Simulation summary

Calculations on the Si-N cleavage reaction in the SiN_x wet etch by aqueous H<sub>3</sub>PO<sub>4</sub> (model cluster Si(NH<sub>2</sub>)<sub>3</sub>-NH<sub>2</sub>) (2 additional explicit water molecules, 1 M etchant, associative mechanism) with ωB97M-V/SMD//B3LYP-D4 (remark: this method missed its lab check; ωB97M-V's Si-N barriers are far below those from measured etch rates) yield a gas-phase electronic part of the Gibbs energy barrier at 25 °C of 18.6 kJ/mol, a continuum solvation part of the Gibbs energy barrier at 25 °C of 45.7 kJ/mol, a zero-point part of the Gibbs energy barrier at 25 °C of -14.2 kJ/mol, a thermal enthalpy part of the Gibbs energy barrier at 25 °C of 4.2 kJ/mol and an entropic (-TΔS) part of the Gibbs energy barrier at 25 °C of -9.7 kJ/mol.

With ωB97M-V/SMD//B3LYP-D4, we obtain for the aqueous cleavage of the Si-O bond of Si(CH3)2(OH)-OSiH3 (a cluster model of a low-k organosilicate) by H3PO4 with H3O⁺ (3 further explicit waters, etchant at 1 mol/L, its parts already together, direct path with no adduct) (remark: this method missed its lab check) a gas-phase electronic part of the Gibbs energy barrier at 25 °C of -16.5 kJ/mol, a continuum solvation part of the Gibbs energy barrier at 25 °C of 34.4 kJ/mol, a zero-point part of the Gibbs energy barrier at 25 °C of 9.8 kJ/mol, a thermal enthalpy part of the Gibbs energy barrier at 25 °C of -3.0 kJ/mol and an entropic (-TΔS) part of the Gibbs energy barrier at 25 °C of 63.3 kJ/mol.